First-principles data

Crystal  System  Theory  Remark  Result
H2O adsorbed on Mo(110) precovered with 2.9 (CH3)3CN per nm²  1.75 nm² cell  rev-vdW-DF2  this method missed its lab check on clean surfaces  E$_{ad}$ (negative = bound) -0.49 eV
O$_2$ on GaN(0001) with one in four top Ga atoms left bare and the other three H-capped  intact molecule, surface coverage 0.95 nm^-2  r2SCAN+rVV10  not checked against measurements; the slab has an unscreened polarization field; at best metastable, as a reacted form is lower in r2SCAN+rVV10  energy of adsorption, negative when adsorption is favorable -0.37 eV
CH$_3$ on EtCp-precovered Rh(211) (1.7 EtCp/nm²)  cell cross-section 1.78 nm^2  rev-vdW-DF2  this method missed its lab check on clean surfaces  E$_{ad}$ (negative = bound) -2.39 eV
H$_2$O* on tmm-precovered Ru(0001) (2.9 tmm/nm²)  1.02 nm² cell, tmm: trimethylenemethane  RPBE//rev-vdW-DF2  the same calculation in rev-vdW-DF2 missed its lab check on clean surfaces  E$_{ad}$ (negative = bound) 0.01 eV
aniline adsorbed on Ge(110), with one H on each top Ge atom  intact molecule, surface coverage 0.74 nm^-2  RPBE-D3//r2SCAN+rVV10  not checked against measurements  energy of adsorption, negative when adsorption is favorable -0.48 eV
H2 adsorbed on Ni-terminated δ-Ni2Si(100) (axes b < a < c) precovered with 11.5 H per nm²  1.05 nm² cell  r2SCAN+rVV10//rev-vdW-DF2  the same calculation in rev-vdW-DF2 missed its lab check on clean surfaces  E$_{ad}$ (negative = bound) -0.41 eV; change in E$_{ads}$ with respect to the pristine surface (positive = less strongly bound) 0.32 eV
CH3 adsorbed on Ir(111) precovered with 9.7 O per nm²  1.03 nm² cell  RPBE//rev-vdW-DF2  the same calculation in rev-vdW-DF2 missed its lab check on clean surfaces; the layer rearranges into a higher form than its reference, and a lower one may exist; the search may have missed a lower arrangement of the layer  E$_{ad}$ (negative = bound) -1.23 eV; change in E$_{ads}$ with respect to the pristine surface (positive = less strongly bound) 0.46 eV
CO-precovered (11.2 nm⁻²), Al-terminated RuAl(100) with adsorbed CH$_3$  cell cross-section 1.07 nm^2  r2SCAN+rVV10//rev-vdW-DF2  the same calculation in rev-vdW-DF2 missed its lab check on clean surfaces; the layer rearranges into a higher form than its reference, and a lower one may exist  E$_{ad}$ (negative = bound) -1.11 eV; change in E$_{ads}$ with respect to the pristine surface (positive = less strongly bound) 1.01 eV